DFT results

compound & symmetry & method & remark & heat of formation [eV per atom] & lab value \\
\hline
hexagonal Zn₆CuGd₃Mg₈ & No. 189 & PBE+U & - & -0.2 & - \\
tetragonal ZrSiO₄ & No. 109 & BLYP & doubtful: it includes the strain energy of another functional's geometry & -2.8 & ZrSiO4 (phase not stated): formation enthalpy -2024 kJ/mol (single crystal, 298.15 K, derived from oxide decomposition equilibrium) \\
hexagonal Ba₃NBi & No. 194 & MACE-MPA-0 (machine-learned potential) & - & -0.8 & - \\
hexagonal VMo₃S₈ & No. 187 & MACE-MPA-0 (machine-learned potential) & doubtful: it includes the strain energy of another functional's geometry & -0.8 & - \\
monoclinic NbOBr₃ & No. 12 & rVV10 & - & -1.7 & NbOBr3 (phase not stated): formation enthalpy -178.6 kcal/mol (298 K) \\
Al2PAs & Pmn21 & r²SCAN & - & -0.7 & - \\
orthorhombic CoCaF₄ & No. 65 & PBEsol & - & -2.7 & - \\
Cs2PbZnBr6 & P4/mmm & r²SCAN & - & -1.5 & - \\
BiAlSb2Te6 & R3m & MACE-MPA-0 (machine-learned potential) & doubtful: it includes the strain energy of another functional's geometry & -0.2 & - \\
rhombohedral perovskite AlBiO₃ & - & MS2 & doubtful: it includes the strain energy of another functional's geometry & -2.3 & - \\
hexagonal NbMoS₂Se₂ & No. 187 & PBE+D3(BJ) & - & -0.9 & - \\
rhombohedral Cd₂AsBr & No. 160 & PBE+D3(BJ) & - & -0.3 & - \\
trigonal ZnMgSbI & No. 156 & PBE+D3 & - & -0.3 & - \\
rhombohedral MgSbSe₃ & No. 148 & PBE+D3(BJ) & - & -0.5 & - \\
tetragonal SnZrCa₂O₆ & No. 123 & PBE & - & -2.6 & - \\
hexagonal AlTi₆SiC₄ & No. 187 & PBEsol & - & -0.9 & - \\
hexagonal HfWC₂ & No. 187 & SCAN & doubtful: it includes the strain energy of another functional's geometry & -0.3 & - \\
tetragonal PbHfSr₂O₆ & No. 87 & r²SCAN & - & -2.8 & - \\
L12 Ni₃Ge & No. 221 & LDA & - & -0.4 & formation enthalpy -117 kJ/mol \\
rhombohedral BVCGe & No. 160 & r²SCAN+rVV10 & doubtful: it includes the strain energy of another functional's geometry & 0.1 & - \\
tetragonal SnRuSr₂O₆ & No. 127 & TPSS & doubtful: it includes the strain energy of another functional's geometry & -2.1 & - \\
tetragonal SnZr₃Ba₄O₁₂ & No. 123 & r²SCAN & - & -3.3 & - \\
tetragonal TaCoLiO₄ & No. 95 & PBE+U & - & -2.6 & - \\
trigonal InBPSb & No. 156 & PBE & - & 0.1 & - \\